Task: estimate the r²SCAN+rVV10 result for PuHI2 [R3m].
Answer: calculated direct gap Eg^dir 0.67 eV and calculated band gap in the presence of spin-orbit coupling 0.54 eV

Q: What does r2SCAN meta-GGA give for Nb3Ti13 [Amm2, orthorhombic]?
A: The Fermi-level DOS projected onto Ti 3d orbitals (per eV per Ti atom) is 1.04 and the Fermi-level DOS projected onto Nb 4d orbitals (per eV per Nb atom) is 0.86.